Calculated properties

With r2SCAN+rVV10 with HSE06 band edges, we obtain for an oxygen dopant on a chlorine site in cubic PtRb2Cl6 [Fm-3m] (at the defect's most favorable μ limit) a formation energy (EF = Eg/2) of 1.65 eV.